Simulation summary

PBEsol predicts that the trigonal InPd8B (0001) surface (P-3m1) has a surface energy of 1.43 J m⁻². r2SCAN predicts that hexagonal InPt (P63/mmc) has a shear modulus of elasticity of 33 GPa and a Young's modulus E of 92 GPa. r2SCAN predicts that hexagonal Ta16CsC8P4Se8 (P-6m2) has a net magnetization of 0.00 Bohr magnetons per atom. r2SCAN predicts that triclinic BiB2AsO6 (P1) has a heat of formation of -1.93 eV/atom. r²SCAN+rVV10 predicts that rhombohedral Ni3Cs2Ge5 (R-3m) has a bulk modulus K of 30 GPa. r²SCAN+rVV10 predicts that the tetragonal Hf7BiSi7BO32 (100) surface (P-42m) (remark: may be polar) has a surface energy of 1.41 J m⁻². derived from HSE06, and from the study of doping limits (r²SCAN, against HSE06's band edges) gives tetragonal Zn4O3S (I-42m) a width of the Fermi-level window between the doping limits of 3.13 eV. r²SCANh predicts that tetragonal V3CrZn4Mg24O32 (I4/mmm) has a heat of formation of -2.72 eV/atom.